Calculated properties

CaAgGe2 [Pnma]; r²SCAN; electrons per atom (filled shells, Ag 4d) 9.8; band centre from the Fermi level (filled shells, Ag 4d) -5.24 eV; electrons per atom (filled shells, Ge 4s) 1.5; band centre from the Fermi level (filled shells, Ge 4s) -8.72 eV; electrons per atom (filled shells, Ge 4p) 3.3; band centre from the Fermi level (filled shells, Ge 4p) -3.04 eV